DFT results

ZnInAsSe (R3m), +0.5% biaxial strain in the (0001) plane
functional: TM
remark: doubtful: the cell isn't fully relaxed
atomic volume: 26 Å3/atom

Ge$_2$HfO$_8$Ti (Cmmm, no. 65)
functional: PET-OMAD-S (machine-learned potential)
atomic volume: 10 Å3/atom

CrRu$_3$ (Pm-3m, no. 221)
functional: PET-OMat-S (machine-learned potential)
atomic volume: 13 Å3/atom

AlInN$_4$Sc$_2$ (P3m1, no. 156)
functional: SevenNet-0 (machine-learned potential)
atomic volume: 14 Å3/atom

Ag$_2$La$_3$Ni (P4/mmm, no. 123)
functional: HSE06 hybrid DFT
atomic volume: 26 Å3/atom

Ru$_4$Sc$_3$W (P4/mmm, no. 123)
functional: LAK
atomic volume: 17 Å3/atom

HfIn$_3$Ti$_6$V$_2$ (Cmmm, no. 65)
functional: PET-OMat-S (machine-learned potential)
atomic volume: 18 Å3/atom

AgAlY$_2$ (Fm-3m, no. 225)
functional: HSE06 hybrid DFT
atomic volume: 24 Å3/atom

BrCl$_2$F$_6$K$_3$ (C2/m, no. 12)
functional: r2SCAN meta-GGA
atomic volume: 22 Å3/atom

As$_2$Cs$_2$K$_2$Zn (R-3m, no. 166)
functional: GGA-PBEsol
atomic volume: 40 Å3/atom

MgZn$_2$Zr (P4/mmm, no. 123)
functional: r2SCAN meta-GGA
atomic volume: 18 Å3/atom

Ga$_2$ZnZr (P4/mmm, no. 123), at a pressure of 1.5 GPa
functional: HISS
atomic volume: 16 Å3/atom

MoN$_2$ (P6$_3$/mmc, no. 194), at a pressure of 10 GPa
functional: r2SCAN meta-GGA
atomic volume: 9 Å3/atom

HgTi$_8$ (I4/mmm, no. 139)
functional: GGA-PBEsol
atomic volume: 17 Å3/atom

IrRu$_3$ (Pmm2, no. 25)
functional: r2SCAN meta-GGA
atomic volume: 14 Å3/atom

Cu$_2$HfRb$_2$S$_4$ (C222, no. 21)
functional: GGA-PBEsol
atomic volume: 23 Å3/atom